First-principles data

Q: What does PBEsol on HSE06 geometries give for Ir on Si's site in 4H-SiC (P63mc) (4H polytype, charge -1, spin 1, on the hexagonal site of Si, about Cs symmetry, nucleus: C with 3 Si at 1.84 Å and 1 Ir at 2.08 Å, 2.08 Å from the atom with the most spin) (remark: the ground state is unsure)?
A: The isotropic ¹³C hyperfine coupling a is 11.0 MHz, the axial ¹³C hyperfine coupling b (A∥ = a + 2b) is 5.08 MHz and the net spin on the atom (in its Voronoi cell) is 0.151 electrons.